Simulation summary

Task: estimate the LAK on r2SCAN geometries result for an In atom (neighbours O at 2.02, 2.04, 2.29, 2.30 and 2.31 Å; nearest metal Zn at 3.11 Å; 5.12 Å from the defect) at an O vacancy with one H 2.7 Å away (charge 0; as H on metal; the missing O was bonded to 3 In; the metals nearest to the vacant site are In at 1.7 Å, Zn at 2.4 Å, In at 2.5 Å, Zn at 2.5 Å and Zn at 3.2 Å) in amorphous In-Zn-O with In:Zn = 2:1 (remark: not checked against measurements; a learned potential made the glass; the structure isn't a minimum in HSE06; it may ionize in a larger cell; the isotropic part lacks core polarization; this form is never the stable one in HSE06).
Answer: a_iso(¹¹⁵In) 17.2 MHz, ¹¹⁵In hyperfine coupling tensor principal component (smallest in magnitude) 16.7 MHz, ¹¹⁵In HFCC (intermediate-magnitude principal component) 16.9 MHz and ¹¹⁵In hyperfine coupling tensor principal component (largest in magnitude) 17.9 MHz

Q: What does HSE06 on r2SCAN geometries give for an O atom (bonded to 3 In; 3.60 Å from the defect) at two interstitial H from a split H2 (charge 0; as one H on metal and a hydroxyl; the metals nearest to either H are Zn at 1.6 Å, In at 2.7 Å, In at 2.8 Å, Zn at 2.8 Å and In at 3.1 Å) in amorphous In-Ga-Zn oxide (In:Ga:Zn = 2:1:2) (remark: such values missed their lab check; a learned potential made the glass)?
A: The oxygen-17 quadrupolar coupling C_Q is 3.27 MHz.

Task: estimate the HISS result for Zr on Si's site next to a vacancy of Si in alpha-quartz SiO2 [P3221] (net spin 0 μB at charge 0 and 1 μB at charge -1) (remark: a lower electronic state was found; such values missed their lab check).
Answer: Franck–Condon shift d_FC in charge state 0, from the geometry of charge state -1 3.14 eV and Franck–Condon shift d_FC in charge state -1, from the geometry of charge state 0 5.68 eV

Q: What does optB86b-vdW on r2SCAN geometries give for La diffusing by the vacancy mechanism in tungsten carbide W2C [P-31m, trigonal] (W-site species + V_W pair, chemical-potential range cut off by elemental precipitation or spontaneous vacancies, stability against other compounds not imposed) (remark: the same calculation in r2SCAN missed its lab check; diffusion in real samples may be far faster)?
A: The W-rich activation energy for diffusion via equilibrium vacancies is 3.69 eV and the C-rich activation energy for diffusion via equilibrium vacancies is 3.61 eV.